{"formula": "BaSF", "sg": "C2/m", "xc": "WC", "remark": "doubtful", "hole mass (harmonic mean over directions) [m_e]": 2.451}
{"formula": "C₃₈H₄₀Cl₆N₆O₂S₂", "sg": "P-1", "case": "P = 1 GPa", "xc": "mBEEF", "hole mass (harmonic mean over directions) [m_e]": 0.911}
{"formula": "Al₄SiO₈", "sg": "C2/m", "xc": "PBEsol", "hole mass (harmonic mean over directions) [m_e]": 5.489}
{"formula": "LuBiC3N6", "sg": "R3", "case": "-2% biaxial strain in the (0001) plane", "xc": "PBEsol", "hole mass (harmonic mean over directions) [m_e]": 1.600, "energy relative to the unstrained cell [meV/atom]": 3.504, "mean in-plane stress, positive in tension [GPa]": -1.527}
{"formula": "CsRbPdGe2", "sg": "P-6m2", "xc": "HISS+SOC", "remark": "doubtful", "hole mass (harmonic mean over directions) [m_e]": 0.612}
{"formula": "stannite Cu2CdSiTe4", "sg": "I-42m", "case": "+1.2% biaxial strain in the (110) plane", "xc": "PBEsol", "remark": "doubtful: the gap is so narrow that the bands may be inverted", "hole mass (harmonic mean over directions) [m_e]": 0.117}
{"formula": "wurtzite MgTe", "case": "+3.6% [1-100]/[11-20] shear strain", "xc": "r2SCAN+rVV10", "hole mass (harmonic mean over directions) [m_e]": 0.581, "energy relative to the unstrained cell [meV/atom]": 1.691, "shear stress [GPa]": 0.443}
{"formula": "C₂₈H₁₀F₈S₄", "sg": "P2₁/c", "xc": "HSE06+D3", "remark": "doubtful", "hole mass (harmonic mean over directions) [m_e]": 2.020}
{"formula": "K₃AlF₆", "sg": "R-3", "xc": "SOGGA", "remark": "doubtful", "hole mass (harmonic mean over directions) [m_e]": 7.303}
{"formula": "LaAg₂BiS₄", "sg": "P2/m", "xc": "r²SCAN", "remark": "doubtful", "hole mass (harmonic mean over directions) [m_e]": 0.303}
{"formula": "LiTiRhGe", "sg": "F-43m", "xc": "PBEsol", "remark": "doubtful", "hole mass (harmonic mean over directions) [m_e]": 1.054}
{"formula": "SiO₂", "sg": "P2₁2₁2₁", "case": "biaxially strained by +1% in the (001) plane", "xc": "PBEsol", "hole mass (harmonic mean over directions) [m_e]": 1.728, "energy relative to the unstrained cell [meV/atom]": -0.031, "mean in-plane stress, positive in tension [GPa]": 0.382}
{"formula": "YAl2GaN4", "sg": "Cmmm", "xc": "r²SCAN", "hole mass (harmonic mean over directions) [m_e]": 0.613}
{"formula": "Mg₄SSe₂Te", "sg": "I-42m", "xc": "PBEsol", "hole mass (harmonic mean over directions) [m_e]": 0.642}
{"formula": "In₃Ga₅Se₅S₃", "sg": "P3m1", "case": "P = 2 GPa", "xc": "r2SCAN+D3(BJ)", "hole mass (harmonic mean over directions) [m_e]": 0.314}
{"formula": "LiCa₂AgCl₆", "sg": "R3", "case": "P = 1.5 GPa", "xc": "LAK", "remark": "doubtful", "hole mass (harmonic mean over directions) [m_e]": 4.019}
{"formula": "C₆H₄INO", "sg": "P2₁", "xc": "rVV10", "remark": "doubtful", "hole mass (harmonic mean over directions) [m_e]": 3.567}
{"formula": "Pb₂SiS₄", "sg": "Ama2", "xc": "r²SCAN", "hole mass (harmonic mean over directions) [m_e]": 0.947}
{"formula": "LaLuAl₂O₆", "sg": "P4/mmm", "case": "P = 3 GPa", "xc": "vdW-DF2", "remark": "doubtful", "hole mass (harmonic mean over directions) [m_e]": 0.954}
{"formula": "C8H8Br4", "sg": "P21/c", "xc": "rVV10", "hole mass (harmonic mean over directions) [m_e]": 1.429}
{"formula": "α-SnSe", "sg": "Pnma", "xc": "LDA (VWN)", "hole mass (harmonic mean over directions) [m_e]": 0.301, "measured": "hole mass 0.15 m_e (orthorhombic, density-of-states)"}
{"formula": "SrNb₂O₆", "sg": "P-31m", "xc": "PBEsol", "remark": "doubtful", "hole mass (harmonic mean over directions) [m_e]": 3.454}
{"formula": "SrPbO₂", "sg": "P-3m1", "xc": "r²SCAN", "hole mass (harmonic mean over directions) [m_e]": 0.849}
{"formula": "Li₂YbYF₈", "sg": "I-4", "xc": "r²SCAN", "remark": "doubtful", "hole mass (harmonic mean over directions) [m_e]": 8.082}